- O dangling bond on a single Si near the SiO2/Si(001) interface (model 3), 5.3 Å into the amorphous SiO2 from interface 1, total charge 0, reaction: O-H → bare O + H on a nearby anion: HISS (remark: one path at one site in one model; not checked against measurements) forward activation energy 3.08 eV, reverse reaction barrier 0.52 eV, energy difference between final and initial states, E_f − Ei 2.57 eV
- near-interfacial oxygen vacancy in the GeO2/Ge(001) system, 2.1 Å into the amorphous GeO2 from interface 1, total charge 0, reaction: Ge-Ge + H2O → Ge-OH + H-Ge: RPBE (remark: one path at one site in one model; not checked against measurements) forward activation energy 1.48 eV, reverse reaction barrier 0.66 eV, energy difference between final and initial states, E_f − Ei 0.81 eV